DFT results

crystal & space group & case & method & remark & result \\
\hline
ZnMgF4 & I4_1/amd, #141 & at 7.5 GPa & rev-vdW-DF2 & - & calculated direct band gap 4.601 eV \\
TiSiS4 & P2, #3 & - & LDA+U & doubtful & hole effective mass (harmonic mean over directions) 1.010 m0 \\